Computed values

* bare Cu(100), ordered monolayer of the carboxylic acid C11H5F17O2 (R-COOH → RCOO* + ½ H2, R = 1H,1H,2H,2H-perfluorodecyl), 3.16 molecules per nm², 1 per cell: optB88-vdW on rev-vdW-DF2 geometries (remark: not checked against measurements) grafting energy per molecule from the vapour onto the ungrafted surface (favourable when negative) -1.98 eV